Si-doped polar orthorhombic Hf$_{0.25}$Zr$_{0.75}$O$_{2}$ (Pca2₁) with Si on 6.25% of cation sites, zero external stress, one Zr$_{23}$Hf$_{7}$Si$_{2}$O$_{64}$ SQS supercell, one domain, index 1 for the long axis and 3 for the polar axis, pointing along P relative to fluorite
functional: r²SCAN+rVV10
remark: not checked against measurements; a more distorted form of the stress-free polar phase is lower; uncertain, as one strain is very soft
d33 piezoelectric coefficient: -3.6 pm/V
d31 piezoelectric coefficient: -5.2 pm/V
d32 piezoelectric coefficient: -1.7 pm/V
d15 piezoelectric coefficient: -9.4 pm/V
d24 piezoelectric coefficient: 12.1 pm/V

WF$_{6}$ on the (0001) face of β-Si$_{3}$N$_{4}$ carrying 6.0 Si–H and 6.0 NH per square nanometre, molecular adsorbate, areal density 0.67 nm⁻²
functional: rev-vdW-DF2//r²SCAN+rVV10
remark: not checked against measurements; the gap nearly closes, so it's sensitive to the cell and method
E$_{slab}$+ads − E$_{slab}$ − E$_{ads}$,free: -0.27 eV

O-vacancy center near the interface of a nitrided SiO$_{2}$ gate dielectric on polar-oriented 4H-SiC, 2.3 Å into the amorphous SiO2 from interface 1, the Si face, (0001), of 4H-SiC against nitrided SiO2, total charge 0, reaction: among the atoms of Si-Si + HF, a step that breaks Si-Si and F-H and forms Si-H, Si-H and Si-F
functional: RPBE
remark: one path at one site in one model; not checked against measurements
ΔE$_{IS}$ vs. neutral site + HF(g): 0.75 eV
E$_{FS}$ relative to neutral site + HF(g): 1.23 eV

wurtzite aluminum nitride in #186, O$_{\mathrm{N}}$–O$_{\mathrm{N}}$ pair, charge +1, spin 1/2, about Cs symmetry, nucleus: N with 4 Al at 1.88 to 1.89 Å, 1.88 Å from the atom with the most spin
functional: PBEsol on HSE06 geometries
remark: this charge is never the stable one
¹⁴N isotropic hyperfine coupling constant: 28.1 MHz
¹⁴N dipolar HFCC A$_{dip}$ (A∥ = A$_{iso}$ + 2A_dip): 1.68 MHz
e²Qq/h (¹⁴N): -0.40 MHz
integrated spin magnetization in the atom's Voronoi volume: 0.047 electrons

TiN/o-Hf$_{0.5}$Zr$_{0.5}$O$_{2}$/TiN stack in short circuit ((001)-oriented Pca2_1 film, Ti-terminated (111) electrodes), film 8 cation planes thick, ordered alloy, rock-salt TiN strained in-plane to the film, abrupt one-domain model, polarization measured against cubic fluorite, Mo-for-metal substitution in the electrode's first plane at the top interface, polarization toward the top interface
functional: r²SCAN+rVV10
remark: not checked against measurements; the reference film became distorted at an interface
shift in the top-interface electron SBH from the unmodified interface's: 1.56 eV

rearranged form of amorphous HfO2 with F, then modified (O replaced by 2 F: 1.7 per nm²), recoil ejection of HfF from the surface, 18.64 eV recoil of HfF as a whole along the outward surface normal, 5 Hf-O and 2 Hf-F bonds to the surface, Hf 3.35 Å below the highest atom, 1.19 nm² cell, 0 K, single trajectory, departing fragment = kicked atoms plus any ligands still attached, minus any atoms that broke away
functional: r²SCAN molecular dynamics
remark: may be off, as the trajectory didn't conserve energy well; a learned potential made the glass
upward displacement of the departing fragment at t = 13.77 fs: 0.57 Å
upward displacement of the departing fragment at t = 25.37 fs: 1.02 Å
upward displacement of the departing fragment at t = 39.99 fs: 1.52 Å
upward displacement of the departing fragment at t = 57.12 fs: 2.02 Å
upward displacement of the departing fragment at t = 76.79 fs: 2.56 Å
upward displacement of the departing fragment at t = 96.63 fs: 3.05 Å

wurtzite gallium nitride, Cd$_{\mathrm{Ga}}$–V$_{\mathrm{Ga}}$ pair, total magnetization (μB): 2 for q = -2, 1 for q = -3
functional: HSE06
remark: the pair isn't bound at some charges
(2-/3-) thermodynamic transition level above the valence band edge: 2.11 eV
(2-/3-) thermodynamic transition level below the conduction band edge: 1.10 eV

self-trapped holes (a peroxide at charge +2) in amorphous Ga-Zn oxide (Ga:Zn = 1:2), on atoms a few Å around a VBM O site, original O–Zn distances 1.94, 1.95, 1.99, 2.04 Å, E$_{F}$ = CBM, perfect-film reference
functional: DD-PBE0
remark: a learned potential made the glass; not checked against measurements, and a related check on crystals missed; one site in one model
defect formation energy E^f[X^q] for q = +2: 5.80 eV

non-crystalline In-Zn oxide of metal composition In:Zn = 2:1, In atom (bonded to 6 O; 3.68 Å from the defect) at an O vacancy (charge 0; the missing O was bonded to 4 In; nearest metals In at 2.0 Å, In at 2.0 Å, In at 2.5 Å, In at 2.6 Å and In at 3.3 Å)
functional: r2SCAN
remark: such values missed their lab check, which had only other elements; a learned potential made the glass; it may ionize in a larger cell; includes a lasting rearrangement of the glass
¹¹⁵In NQCC (C_Q): -195 MHz
asymmetry η$_{Q}$ of the quadrupole coupling tensor: 0.35

cubic indium phosphide in #216, O$_{\mathrm{P}}$–O$_{\mathrm{P}}$ pair, charge state 0
functional: r2SCAN
remark: such values missed their lab check, which had only other elements; one k-point can split like atoms by about 0.3 eV
initial-state shift in In 3d core-electron binding energy (ΔCEBE) from its perfect-crystal value, for a single atom 1.0 Å from the defect center: 0.07 eV
In 3d binding-energy shift from the defect-free crystal in the initial-state approximation (average of 4 atoms 3.1 Å from the defect center): 0.46 eV
P 2p binding-energy shift from the defect-free crystal in the initial-state approximation (average of 2 atoms 3.6 Å from the defect center): -0.24 eV
In 3d binding-energy shift from the defect-free crystal in the initial-state approximation (average of 2 atoms 4.4 Å from the defect center): 0.33 eV
P 2p binding-energy shift from the defect-free crystal in the initial-state approximation (average of 4 atoms 5.4 Å from the defect center): 0.01 eV
initial-state shift in P 2p core-electron binding energy (ΔCEBE) from its perfect-crystal value, for a single atom 5.5 Å from the defect center: 0.01 eV

surface reaction Si$_{3}$H$_{8}$* → SiH$_{3}$SiH$_{2}$SiH$_{2}$* + H* over Si-terminated CoSi$_{2}$(111) with a preadsorbed ethylcyclopentadienyl density of 3.4 per nm², surface cell area 1.49 nm²
functional: rev-vdW-DF2
remark: this method missed its lab check on clean surfaces' barriers; the layer has a lower arrangement that the search missed; the barrier may be too high, as the path starts above the reactants' lowest state
activation barrier relative to the adsorbed reactant: 1.91 eV
apparent activation energy relative to the gas-phase reactant: 1.47 eV

amorphous In-Zn oxide (In:Zn = 1:2), O atom (bonded to 1 In and 3 Zn; 3.38 Å from the defect) at interstitial H (charge +1; as a hydroxyl; nearest metals Zn at 2.3 Å, Zn at 2.4 Å, Zn at 2.5 Å, In at 2.6 Å and Zn at 2.7 Å)
functional: r2SCAN
remark: not checked against measurements; a learned potential made the glass; includes a lasting rearrangement of the glass; without the cell's charged background, about 0.2 eV higher per unit of positive charge; with the core hole its sign may differ
initial-state contribution to the O 1s binding energy shift from the average over O atoms in the defect-free film: -0.11 eV
initial-state O 1s core-level binding energy shift relative to the same atom in the defect-free structure: -0.14 eV

copper dialuminide (CuAl$_{2}$) in #140, Y$_{\mathrm{Al}}$, chemical-potential range limited by precipitation of the pure elements or by vacancies forming spontaneously, without other compounds as competing phases
functional: RPBE on r²SCAN geometries
remark: not checked against measurements
dissolution energy of Y from bulk Y (Cu-rich): -0.85 eV
dissolution energy of Y from bulk Y (Al-rich): -0.63 eV

amorphous In-Ga-Zn oxide (In:Ga:Zn = 2:1:2), In atom (bonded to 6 O; 2.86 Å from the defect) at interstitial H (charge -1; as a hydroxyl; nearest metals Zn at 2.6 Å, In at 2.6 Å, In at 2.9 Å, In at 2.9 Å and In at 3.0 Å)
functional: HSE06 on r²SCAN geometries
remark: such values missed their lab check, which had only other elements; a learned potential made the glass; it may ionize in a larger cell; metals trap two of the electrons, and in HSE06 such forms are almost never as stable as charge +1
¹¹⁵In NQCC (C_Q): -199 MHz

amorphous In-Ga-Zn-O (In:Ga:Zn = 10:1:1), O atom (bonded to 3 In and 1 Zn; to 4 In without the defect; 3.05 Å from the defect) at an O vacancy holding one H (charge -1; as H on metal; the missing O was bonded to 4 In; nearest metals In at 2.0 Å, In at 2.4 Å, Zn at 2.6 Å, In at 2.8 Å and In at 2.8 Å)
functional: HSE06 on r²SCAN geometries
remark: such values missed their lab check; a learned potential made the glass; it may ionize in a larger cell; metals trap two of the electrons, and in HSE06 such forms are almost never as stable as charge +1; includes a lasting rearrangement of the glass
C_Q(¹⁷O): 3.92 MHz

monoclinic zirconia, Pt$_{\mathrm{Zr}}$, total magnetization (μB): 0 for q = 0, 1 for q = -1
functional: HISS
remark: one charge is never the lowest (negative U); the host also self-traps holes; such barriers missed their lab check, and real ones can be far lower
classical hole capture barrier at charge -1 from the configuration coordinate diagram: 0.83 eV
Marcus barrier height for hole trapping at the defect with charge -1: 0.74 eV

F migration toward the Al-terminated (100) face of NiAl from below, 1.5 F atoms/nm², from the lowest-energy site at a depth of 2.15–4.3 Å to the lowest-energy site within 2.15 Å below the surface
functional: r²SCAN+rVV10 on rescaled rev-vdW-DF2 geometries
remark: not checked against measurements
overall ΔE‡ (no ZPE correction): 0.15 eV

non-crystalline In-Zn oxide of metal composition In:Zn = 5:1, Zn atom (bonded to 4 O at 1.89 to 2.09 Å), pristine structure from quench run 7
functional: LAK on r²SCAN geometries
remark: such values missed their lab check; a learned potential made the glass
nuclear quadrupole coupling constant C_Q of ⁶⁷Zn: 25.4 MHz

amorphous HfO2 between Ti3AlC(001) electrodes, Al atom (bonded to 1 O at 1.93 Å and 7 Ti at 2.74 to 3.10 Å; 3.1 Å from the defect's centre; in the electrode's outer plane) at a Ti vacancy (in the electrode's outer plane) in a stack
functional: PBEsol ΔSCF on r²SCAN geometries
remark: atoms' shifts narrowly missed their lab check; one small model of the interface; the stack's own moments are left out; the frozen core made Al's shifts 12% off in test molecules
ΔBE (Al 2p, same atom, with defect minus without): -0.16 eV
Al 2p binding-energy shift excluding final-state screening, vs. the same atom with no defect: -0.10 eV
final-state contribution to the Al 2p core-level shift relative to the same atom without the defect: -0.06 eV

the aqueous oxidation of the Ge-Si bond of GeH3-SiH3 (a cluster model of SiGe) by H2O2 with HF, 3 further explicit waters, etchant at 1 mol/L, its parts already together, multistep oxidation
functional: LC-ωPBE-D3(BJ)/SMD//B3LYP-D4
remark: this method missed its lab check; no saddle was found, so a constrained structure stands in for it; in ωB97M-V/SMD it lies below a neighboring minimum, so is no barrier from that side
Gibbs free energy of the first transition state (Si-O bond formation) relative to the separated reactants at 25 °C: 112.5 kJ mol⁻¹

clean Si$_{0.25}$Ge$_{0.75}$(001)-(2×1) surface, band of the scissor of BH2 bonded to Si (one mode per cell) at the reacting site after the step BH3(g) → BH2* + H* (at the two atoms of one dimer (bare Si and bare Si)), cell area 2.5 nm²
functional: r²SCAN+rVV10
remark: the product may have lower forms
harmonic vibrational frequency: 1099 1/cm
harmonic band position after H → D exchange: 847 1/cm

elementary step AlFI* → AlI* + F* on D0₂₃-type ZrAl$_{3}$(110) with Al termination
functional: harmonic transition-state theory on optB88-vdW//rev-vdW-DF2
remark: the same calculation in rev-vdW-DF2 missed its lab check on barriers
log10 of the rate constant of the forward reaction in s⁻¹ at 200 °C: 7.7
log10 of the rate constant of the forward reaction in s⁻¹ at 300 °C: 8.7
log10 of the rate constant of the forward reaction in s⁻¹ at 400 °C: 9.3
log10(k$_{rev}$/s⁻¹) at 300 °C, per site at unit coverages: 10.8

second transition state in the aqueous cleavage of the Si-O bond of Si(CH3)(OH)2-OSiH3 (a cluster model of a low-k organosilicate) by F⁻, 1 further explicit water, etchant at 1 mol/L, associative path; at this point: Si-O breaks
functional: ωB97M-V/SMD//B3LYP-D4
Si-O Wiberg bond order (bond to the leaving group): 0.16
partial charge on the central Si from IAO population analysis: 1.87 e
net atomic charge of the leaving O from IAO population analysis: -1.07 e

hydroxylated (0001) surface of wurtzite-type ZnO, bearing 5.6 bridging OH groups per square nanometre, reaction O-H* + AlMe2(OiPr) → O-AlMe(OiPr)* + CH4 (first ligand exchange), 1.08 nm² surface cell
functional: HSE06-D3(BJ)//r²SCAN+rVV10
remark: not checked against measurements; the polar slab has an unscreened field
E$_{ads}$ of the unreacted molecule (negative = bound): -3.17 eV
overall reaction energy, from separated reactants to separated products: -3.51 eV
energy of reaction from isolated reactants to isolated products, at the best site identified: -3.99 eV
reaction energy ΔE, separated reactants → adsorbed products (before desorption): -3.80 eV
desorption energy of the gaseous product: 0.29 eV

4-layer stack of H-MoTe2 in AbA CaC AcA CbC stacking, sites labeled bottom to top, uppercase for anions and lowercase for cations
functional: optB86b-vdW
remark: not checked against measurements; sensitive to the choice of valence shells
binding energy per pair of adjacent layers: 25.29 meV/Å^2

Si(100)-(2×1), with one H on each dimer atom, O atom (in Cl2OV; bonded to V) of the adsorbed product of the step Si-H* + VOCl3 → Si-VOCl2* + HCl, coverage 0.85 per nm²
functional: r²SCAN ΔSCF on r²SCAN+rVV10 geometries
remark: not checked against measurements; the product may have lower forms
initial-state contribution to the oxygen 1s chemical shift from oxygen bonded to vanadium in VOCl$_{3}$ vapour: -0.82 eV

TS2 of the OH⁻-mediated Si-Si bond cleavage in water for the silicon model cluster Si(SiH$_{3}$)(OH)$_{2}$-SiH$_{3}$, 2 further explicit waters, etchant at 1 mol/L, associative path; at this point: Si-Si breaks
functional: B3LYP-D4/C-PCM
Si–Si_LG distance (LG: leaving group): 2.988 Å
imaginary frequency (absolute value): 116 1/cm

calcium- and germanium-codoped wurtzite GaN, with 4.17% and 4.17% of cation sites occupied, respectively, relaxed lattice parameters and positions (zero stress), one Ga$_{44}$Ca$_{2}$Ge$_{2}$N$_{48}$ SQS, no configurational averaging
functional: HSE06
remark: not checked against measurements
cell parameter a: 3.205 Å
unit-cell edge c: 5.202 Å

α-germanium, S$_{\mathrm{Ge}}$–V$_{\mathrm{Ge}}$ pair, most stable geometry for each charge state
functional: HSE06
remark: the spin is unsure
(0/-) thermodynamic transition level above the valence band edge: 0.31 eV
dε(0/-1)/dP, referenced to the VBM: -9 meV/GPa
d(E$_{C}$ − E$_{T}$)/dp, 0/-1 level: 60 meV/GPa

W(111)/w-Al$_{0.86}$B$_{0.14}$N(0001)/W(111) capacitor in short circuit, abrupt-interface single-domain slab with 8 cation planes, minority cations forming ordered zigzag chains, film lattice imposed in plane on bcc W
functional: HSE06 band edges on the r²SCAN+rVV10 line-up
remark: this method missed its lab check
electron Schottky barrier height with polarization pointing away from the interface: 3.14 eV
electron SBH at the interface on the head side of the polarization vector: 2.40 eV
depth of the valence-band maximum below the electrode Fermi level (P away from the interface): 2.69 eV
hole barrier Φ$_{h}$ at the interface with positive bound polarization charge: 3.43 eV

bare Pd(111), surface Pd atom (bonded to 9 Pd, and to N of the adsorbate; 0.2 Å above the adsorbate-free surface's top heavy atom; one of 2 alike) beside the adsorbed product of the step Ti(NMe2)4 → Ti(NMe2)3* + NMe2*, coverage 0.95 per nm²
functional: r²SCAN ΔSCF on r²SCAN+rVV10 geometries
remark: its lab check passed, but had no case like this; the product may have lower forms
Pd 3d5/2 binding energy (referenced to the Fermi level, calibrated to one measured line): 335.26 eV
Pd 3d5/2 BE shift from the substrate signal: 0.17 eV
initial-state term of ΔE$_{B}$(Pd 3d5/2) relative to the substrate line: 0.13 eV
final-state contribution to the Pd 3d5/2 core-level shift relative to the substrate peak: 0.04 eV

InAl$_{3}$P$_{4}$ in #215, B$_{\mathrm{P}}$, chemically ordered alloy
functional: HSE06
FWHM at 300 K of the luminescence from electron capture by a centre of charge -1: 0.32 eV